r²SCAN gives WVIr2 (P4/mmm) a resistivity times mean free path, ρλ (in the basal plane) of 5.713 10⁻¹⁶ Ω m² and a resistivity times mean free path, ρλ (along c) of 9.151 10⁻¹⁶ Ω m².
r²SCAN predicts that AgCu (#166) has a resistivity times mean free path, ρλ (in the basal plane) of 7.623 10⁻¹⁶ Ω m² and a resistivity times mean free path, ρλ (along c) of 8.133 10⁻¹⁶ Ω m².
GGA-PBEsol gives AlZr₃Ti₂ (#123) a resistivity times mean free path, ρλ (in the basal plane) of 7.505 10⁻¹⁶ Ω m², a resistivity times mean free path, ρλ (along c) of 17.75 10⁻¹⁶ Ω m², a Poisson's ratio (Hill average) of 0.334, a longitudinal speed of sound in a polycrystal of 5.264 km/s, a transverse speed of sound in a polycrystal of 2.631 km/s and an elastic Debye temperature of 327.4 K.
r2SCAN+rVV10 gives RuCuAl (#107) a resistivity times mean free path, ρλ (in the basal plane) of 6.379 10⁻¹⁶ Ω m² and a resistivity times mean free path, ρλ (along c) of 13.26 10⁻¹⁶ Ω m².